First-principles data

B2GP-PLYP-D3(BJ)//ωB97X-D3(BJ) run on ion-pair production in the gas phase (e + TaOCl₂ → TaOCl⁺ + Cl⁻ + e) (remark: not checked against measurements) finished: minimum energy thermochemically required for the reaction at 0 K = 9.61 eV